Q: What does SCAN give for B8 AlAs?
A: The density of states N(E) averaged over approximately E_F ± 0.2 eV is 0.155 states/eV per atom and the average electron speed at the Fermi level is 7.434 10⁵ m/s.

Q: What does DFT-PBEsol give for hexagonal Hf5TiS6 (P-62m, #189)?
A: The longitudinal acoustic velocity (polycrystalline average) is 5.572 km/s, the v_t (polycrystal) is 3.262 km/s and the Debye temperature Θ_D from the average sound velocity is 424.7 K.

Q: What does r2SCAN+D4 give for rhombohedral Sr3CuAg2As3 (R32, #155) (at 4 GPa)?
A: The density of states N(E) averaged over approximately E_F ± 0.2 eV is 0.132 states/eV per atom.

Task: estimate the DFT (r2SCAN) result for Ti3Mo3Ge2Si (P-62m) (+1% uniaxial strain along [0001]).
Answer: density of states N(E) averaged over approximately E_F ± 0.2 eV 0.799 states/eV per atom, E_strained − E_unstrained 1.038 meV/atom and applied uniaxial stress (σ > 0 for tension) 2.077 GPa